First-principles data

## tetragonal AuHf5Ru4 in P4/mmm, No. 123
DFT (r2SCAN) results
Hf 5d partial density of states at the Fermi level per eV per Hf atom: 0.37
Ru 4d partial density of states at the Fermi level per eV per Ru atom: 0.15
Au 5d partial density of states at the Fermi level per eV per Au atom: 0.11

## monoclinic Pd2Pt3W in P2/m, No. 10
DFT (r2SCAN) results
formation energy per atom: -0.2 eV atom⁻¹